(11-20) sodium yttrium sulfide surface (space group No. 166), 3.9 Å film by rSCAN (remark: doubtful: it includes the strain energy of another functional's geometry) → surface energy per unit area 0.75 J/m^2
(100) ordered K₀.₄Na₀.₆Cl surface (space group No. 139), 4.2 Å film by DFT (r2SCAN) → calculated minimum direct energy gap 5.335 eV
ZrSnS4 (space group P2/m), sheet, 2 layers by PBE+D3(BJ) (remark: doubtful: the gap is so narrow that the bands may be inverted) → conduction-band effective mass 0.36 m₀
Cs₂Mg₂Br₃I₃ (space group No. 6), Te on the I site (site 1 of 3), 11.1% Te by DFT (PBEsol) → length of lattice vector a 7.860 Å, unit cell dimension b 6.761 Å, unit cell dimension c 7.924 Å, average distance from the dopant site to its 2 nearest neighbors 2.853 Å, relative change in volume per atom -0.549 %